[vdW-DF3-opt1] Zn₄Se₃Te [I4̄2m]: orientationally averaged effective hole mass (harmonic average) = 0.194 m_0
[r²SCAN] KLi4CuO2Se [P4/mmm]: orientationally averaged effective hole mass (harmonic average) = 0.655 m_0
[r²SCAN] Rb₂CdZnF₆ [Fm3̄m] (remark: doubtful): orientationally averaged effective hole mass (harmonic average) = 1.093 m_0
[LDA] SrMg2AsP [P3m1], 1 + 1 superlattice: orientationally averaged effective hole mass (harmonic average) = 0.298 m_0
[r²SCAN] SnPb₃STe₃ [Pmm2] (remark: doubtful): orientationally averaged effective hole mass (harmonic average) = 0.113 m_0
[PBEsol] YAsO₃ [R3m]: orientationally averaged effective hole mass (harmonic average) = 2.272 m_0, isotropic shear modulus μ (Hill approximation) = 21.31 GPa, isotropic Young's modulus in the Voigt–Reuss–Hill (VRH) scheme = 58.27 GPa, second-order elastic constant C11 = 148.5 GPa, second-order elastic constant C12 = 98.28 GPa
[MS-PBEl] Mg₄STe₃ [Amm2]: orientationally averaged effective hole mass (harmonic average) = 0.506 m_0
[PBEsol] Ba₂PbSrO₄ [P4/mmm]: orientationally averaged effective hole mass (harmonic average) = 0.201 m_0, isotropic shear modulus μ (Hill approximation) = 42.59 GPa, isotropic Young's modulus in the Voigt–Reuss–Hill (VRH) scheme = 109.7 GPa, highest phonon frequency at q = 0 for the cell used in the calculation = 272.9 cm^-1, Poisson's ratio (Voigt–Reuss–Hill average) = 0.288, longitudinal acoustic velocity (polycrystalline average) = 4.535 km s⁻¹
[PBEsol] SrGeTa2O8 [C2/m] (remark: doubtful: two programs disagree under PBEsol): orientationally averaged effective hole mass (harmonic average) = 1.697 m_0
[r²SCAN] YLuNb2O8 [I-4]: orientationally averaged effective hole mass (harmonic average) = 2.065 m_0
[r²SCAN] Al3GaSb2Bi2 [Fmm2]: orientationally averaged effective hole mass (harmonic average) = 0.082 m_0, highest phonon frequency at q = 0 for the cell used in the calculation = 318.9 cm^-1, enthalpy of mixing ΔH_mix from the P4̄m2 end members Ga₂SbBi and Al₂SbBi = 3.552 meV atom⁻¹
[SG4] Zn₂SnS₄ [I4̄2m]: orientationally averaged effective hole mass (harmonic average) = 0.525 m_0
[TASK] MgSnSiO5 [Cc] (remark: doubtful): orientationally averaged effective hole mass (harmonic average) = 3.468 m_0
[r²SCAN+D3(BJ)-ATM] Ba₂GaTaO₆ [Fm3̄m] (remark: doubtful): orientationally averaged effective hole mass (harmonic average) = 1.308 m_0
[LDA] AgAlTe₂ [P4̄m2]: orientationally averaged effective hole mass (harmonic average) = 0.182 m_0, isotropic shear modulus μ (Hill approximation) = 17.37 GPa, isotropic Young's modulus in the Voigt–Reuss–Hill (VRH) scheme = 47.18 GPa, second-order elastic constant C11 = 83.54 GPa, second-order elastic constant C12 = 33.17 GPa
[PBEsol] Na2InBiI6 [R3]: orientationally averaged effective hole mass (harmonic average) = 0.368 m_0, isotropic shear modulus μ (Hill approximation) = 4.31 GPa, isotropic Young's modulus in the Voigt–Reuss–Hill (VRH) scheme = 11.74 GPa, second-order elastic constant C11 = 18.22 GPa, second-order elastic constant C12 = 10.94 GPa
[optB88-vdW] Ba₃MgO₄ [Pmmm]: orientationally averaged effective hole mass (harmonic average) = 0.868 m_0
[r²SCAN+D3(BJ)-ATM] Cs₅CuSbAs [R3m]: orientationally averaged effective hole mass (harmonic average) = 0.899 m_0, highest phonon frequency at q = 0 for the cell used in the calculation = 261.6 cm^-1, enthalpy of mixing ΔH_mix from the R3̄m end members Cs₅CuSb₂ and Cs₅CuAs₂ = 0.185 meV atom⁻¹
[LDA] MgCdHgZnTe₄ [Pm]: orientationally averaged effective hole mass (harmonic average) = 0.130 m_0
[r²SCAN+rVV10+SOC] CaTlInBr₂Cl₂ [Cm]: orientationally averaged effective hole mass (harmonic average) = 1.414 m_0, enthalpy of mixing ΔH_mix from the Cm end members CaTlInBr₄ and CaTlInCl₄ = 3.417 meV atom⁻¹
[rev-vdW-DF2] B₅N₂P₂As [Cm] (remark: doubtful: the gap is so narrow that the bands may be inverted): orientationally averaged effective hole mass (harmonic average) = 0.356 m_0
[PBEsol] ScBiO4 [P2/c] (remark: doubtful): orientationally averaged effective hole mass (harmonic average) = 2.216 m_0
[WC] BaCd2O3 [P-3m1] (remark: doubtful): orientationally averaged effective hole mass (harmonic average) = 1.037 m_0
[PBEsol] PbP₂O₆ [C2/m]: orientationally averaged effective hole mass (harmonic average) = 2.081 m_0